According to PET-MAD-S 1.6 (machine-learned potential), Mo4Pt5Pd in No. 123 has an elastic stiffness c44 of 123.0 GPa, a ν_H of 0.293, an aggregate compressional wave velocity V_P of 4.938 km s⁻¹, a polycrystalline transverse sound velocity of 2.671 km s⁻¹ and an elastic Debye temperature θ_D of 359.0 K.
At the r²SCAN level, Mg4Pt2GaPb in P-6m2 (on the lattice of Mg4Pt2GaGe) shows a R(589 nm) of 49.78 %, a refractive index n (λ = 589 nm) of 3.348, an extinction coefficient k at 589 nm of 2.786, a refractive index n (λ = 193 nm) of 1.309 and an extinction coefficient k at 193 nm of 1.723.
At the mBEEF level, Zr2VS2Se4 in No. 156 (remark: doubtful: it includes the strain energy of another functional's geometry) shows a formation enthalpy of -1.25 eV per atom.
According to TASK, IrSbP in P21/c (+1.6% biaxial strain in the (001) plane, other dimensions held) (remark: doubtful) has an effective mass of electrons of 1.34 mₑ.
At the r2SCAN+rVV10 level, VMoS2Se2 in C2/m shows an average DOS within approximately ±0.2 eV of the Fermi level of 0.490 states/eV per atom.
According to SevenNet-0 (machine-learned potential), Sr2MgSO6 in No. 225 has a V/N of 11.3 A^3/atom.
According to HSE06, Y5CoHg4 in No. 123 (at 2 GPa) has a V/N of 24.0 A^3/atom.
At the HSE06 level, PuAl3 in No. 221 (remark: doubtful: the cells may be in different spin or electronic states, so their differences needn't come from the stated change) shows an average DOS within approximately ±0.4 eV of the Fermi level of 0.543 states/eV per atom.